Simulation summary

Calculations on amorphous InGaZnO4 with one O atom replaced by Cl (where the host O had one 1.83 Å bond to Ga and two bonds to Zn of 1.93 and 1.96 Å) with HISS (remark: a learned potential made the glass; not checked against measurements; one site in one model; includes a lasting rearrangement of the glass) yield a Fermi level, counted upwards from the conduction band minimum, at which the ion takes two electrons and parts into a neutral O vacancy and a distant ion (charge +1) of 0.99 eV.